DFT results

Q: What does r2SCAN+U give for Mg3MnO4 [No. 65]?
A: The elastic constant C11 is 328 GPa, the elastic constant C12 is 107 GPa, the elastic constant C13 is 64.5 GPa, the elastic constant C22 is 285 GPa, the elastic constant C23 is 102 GPa and the elastic constant C33 is 320 GPa.

Task: estimate the r2SCAN result for CuNb2CS2 [No. 156].
Answer: elastic constant C11 268 GPa, elastic constant C12 92.2 GPa, elastic constant C13 115 GPa, elastic constant C33 301 GPa, elastic constant C44 64.3 GPa and elastic constant C14 0.3 GPa

Task: estimate the r2SCAN+U result for CaFeTaO5 [No. 15] (remark: elastically unstable).
Answer: elastic constant C11 116 GPa, elastic constant C12 76.7 GPa, elastic constant C13 53.2 GPa, elastic constant C22 237 GPa, elastic constant C23 84.0 GPa and elastic constant C33 222 GPa

Q: What does r2SCAN give for Pd2Ag [No. 12]?
A: The elastic constant C46 is 4.0 GPa.

Task: estimate the r2SCAN+rVV10 result for titanium hydrogen phosphate (Ti(H2PO4)(PO4)) [No. 14].
Answer: elastic constant C46 -2.3 GPa

Q: What does r2SCAN give for Rb2ScF5 [No. 12]?
A: The elastic constant C46 is 1.7 GPa.

Task: estimate the r2SCAN result for HfPd5 [No. 65].
Answer: elastic constant C44 97.5 GPa, elastic constant C55 92.0 GPa and elastic constant C66 96.9 GPa

Q: What does r2SCAN give for Ta4NbRu5 [P4/mmm]?
A: The elastic constant C11 is 403 GPa, the elastic constant C12 is 153 GPa, the elastic constant C13 is 199 GPa, the elastic constant C33 is 359 GPa, the elastic constant C44 is 71.9 GPa and the elastic constant C66 is 73.4 GPa.

Task: estimate the r2SCAN result for ScTa5C5 [No. 12].
Answer: elastic constant C11 542 GPa, elastic constant C12 138 GPa, elastic constant C13 175 GPa, elastic constant C22 555 GPa, elastic constant C23 124 GPa and elastic constant C33 538 GPa

Q: What does r2SCAN+rVV10 give for Ag2CdSnSeS3 [No. 8]?
A: The elastic constant C11 is 84.7 GPa, the elastic constant C12 is 37.9 GPa, the elastic constant C13 is 54.0 GPa, the elastic constant C22 is 78.4 GPa, the elastic constant C23 is 50.2 GPa and the elastic constant C33 is 71.2 GPa.

Q: What does r2SCAN give for KSrB5O9 [No. 14]?
A: The elastic constant C46 is 1.5 GPa.

Task: estimate the r2SCAN result for CaCu4ZnGa2 [No. 166].
Answer: elastic constant C11 164 GPa, elastic constant C12 80.8 GPa, elastic constant C13 51.0 GPa, elastic constant C33 86.5 GPa, elastic constant C44 26.2 GPa and elastic constant C14 -20.9 GPa